First-principles data

Within r2SCAN+rVV10//rev-vdW-DF2, HI(ads) on Ir(111) with an initial acetylacetonate coverage of 3.1 per nm² (1.61 nm² cell, acac: acetylacetonate) (remark: the same calculation in rev-vdW-DF2 missed its lab check on clean surfaces; the layer has a lower arrangement that the search missed; the search may have missed a lower arrangement of the layer) is found to have an adsorption energy (negative values indicate binding) of -0.29 eV.
Within rev-vdW-DF2, a Ru(CO)5 adsorbate on Al-terminated RuAl(100) bearing 22.3 Ru atoms nm⁻² (1.61 nm² surface supercell) (remark: this method missed its lab check on clean surfaces; the program warned about an electronic state; an adsorbed state may be short-lived; it may split as it lands; the search may have missed a lower arrangement of the layer) is found to have an adsorption energy (negative values indicate binding) of -5.87 eV and a ΔE_ads relative to the clean surface (positive = weaker adsorption) of -3.69 eV.